crystal & system & method & remark & ΔE_rxn (species adsorbed separately) [eV] \\
\hline
CH₃CH₂I(ad) → CH₂CH₂I(ad) + H(ad) on Cp/Ir(111) (Cp precoverage 1.9 × 10¹⁴ cm⁻²) & 1.61 nm² cell & rev-vdW-DF2 & not checked against measurements; the layer has a lower arrangement that the search missed & -0.16 \\
Si₂H₆* → 2 SiH₃* on F-precovered Rh(111) (11.9 F/nm²) & 1.01 nm² cell & r²SCAN+rVV10//rev-vdW-DF2 & not checked against measurements; an adsorbed state may be short-lived; it may split as it lands; the slab's lower magnetic state isn't used & 0.29 \\